Within r2SCAN+U, TiMnO₄ (Cmmm, orthorhombic) (element: O, face: (0 1 0)) is found to have an O vacancy formation energy E_vac at the surface of 0.60 eV.
HfGeTe₄ (Cmc2₁, orthorhombic) was studied in r2SCAN+D4, where its average surface energy of the equilibrium crystal shape equals 0.28 J m-2.
V5S8 (P2/m) was studied in DFT-r2SCAN, where its shear modulus G equals 28 GPa and its E equals 69 GPa.
Within r2SCAN+rVV10, SnSc₂O₂ (I4/mmm, tetragonal) is found to have a shear modulus G of 36 GPa and an E of 94 GPa.
Within DFT-r2SCAN, a neutral V_Se center in Mg₁₁As₄Se₅ (C2/m, monoclinic) (in the selenium-rich limit) is found to have a formation enthalpy of 4.32 eV.
a V₁₆Zn₇EuO₄₈(111̄) slab (C2/m, monoclinic) was studied in DFT-r2SCAN (remark: perhaps lowered by a distortion), where its E_surf equals 0.88 J m-2.
Within DFT-r2SCAN, Ir₄GeSb₃ (P2₁/m, monoclinic) is found to have a density ρ of 13.52 g cm⁻³, an E_coh of 5.24 eV atom⁻¹ and a N(EF) of 0.35 per eV per atom.
Within r2SCAN+rVV10, MgCa₃Se₄ (Pm3̄m, cubic) is found to have a formation enthalpy of -2.08 eV atom⁻¹.
PdHg₂Ag₂F₁₈ (P3̄, trigonal) was studied in HSEsol, where its magnetization M equals 0.00 μB per atom.
Hg₃Cs₂C₂₂ (P2/m, monoclinic) was studied in DFT-r2SCAN, where its magnetization M equals 0.00 μB per atom.
Within DFT-r2SCAN, zinc-blende SnGe is found to have a density ρ of 5.52 g cm⁻³, an E_coh of 3.54 eV atom⁻¹ and a N(EF) of 0.00 per eV per atom.
Within r2SCANh, Hg₆Ag₁₁KGe₆S₂₄ (P1, triclinic) (without spin polarization) is found to have an atomic volume of 23.4 A^3/atom.